Task: estimate the r2SCAN meta-GGA result for Y₂Mg₃Pd₂ (C2/m, #12).
Answer: volume 22 Å³ per atom